| Crystal | Space group | Theory | Result |
|---|---|---|---|
| KCu2VBr8 | P-1, #2 | r2SCAN+rVV10 | ΔE_f -0.9 eV per atom |
| C8H10K2N2Zn | C2/c | r2SCAN+rVV10 | shear modulus of elasticity 5.0 GPa; modulus of elasticity in tension 13.0 GPa; ν 0.30; density 1.54 g/cm3; bulk modulus 10.4 GPa; universal anisotropy index A^U 0.75 |